TiNbVTaO8 [Pm]; DFT (PBEsol) (remark: doubtful: the cell and its end members may not have kept one structure); formation energy referenced to the Pm phases of TiNb2TaO8 and TiV2TaO8: -15.63 meV/atom